Computed values

crystal; symmetry; case; theory; remark; isotropic surface stress f (tensile positive) [N/m]
Ti3Sn; Pm-3m; (111) surface plane, top layer Ti3Sn, then Ti3Sn; r²SCAN; -; 2.3
Sc2ZrN3; Immm; (103) surface, ending in Sc2ZrN3 over Sc2ZrN3; r²SCAN; -; 2.9
Sc5SiSe4; I4/m; (001) surface plane, top layer Sc5SiSe4, then Sc5SiSe4; r²SCAN; -; 1.7
Sc4SiS2; Cmcm; (130) surface, ending in ScSi over 2 Sc; r²SCAN; -; 1.4
DyPS4; I41/acd; (101) surface plane, top layer 3 S, then Dy2S2; r²SCAN; 4f levels left out; 0.2
LaNi2AsN; Cmcm; (112) surface plane, top layer Ni, then As; r²SCAN; -; 0.9
A15 Nb3Si; Pm-3n; (100) surface plane, top layer half a layer of Nb, then Nb2Si; r²SCAN; -; 2.4
HfVGe; I4/mmm; (101) surface plane, top layer half a layer of V, then Hf; r²SCAN; -; 0.7
Sm3Ir2Si2; Cmcm; (100) surface, ending in Sm3Ir2Si2 over Sm3Ir2Si2; r²SCAN; -; 3.1
HgF2; Fm-3m; (110) surface, ending in HgF2 over HgF2; r²SCAN; -; 1.3
Ti4C3N; R-3m; (01-12) surface plane, top layer half a layer of C, then 2 Ti; r²SCAN; -; -0.3
Th2Tl; I4/mcm; (211) surface, ending in Tl over Th; r²SCAN; -; 1.3